DFT results

rutile SnO2 in P42/mnm, No. 136, pair made of Sn-site In and Sn-site Ga (InSn–GaSn), charge -1, spin 1/2, about Cs symmetry, nucleus: Sn with 6 O at 2.06 to 2.08 Å, 4.79 Å from the atom with the most spin, mean of 2 alike | PBEsol on HSE06 geometries (remark: the isotropic part lacks core polarization) | ¹¹⁹Sn isotropic hyperfine parameter: 19.4 MHz | anisotropic part (A∥ − a)/2 of the ¹¹⁹Sn hyperfine interaction: -0.40 MHz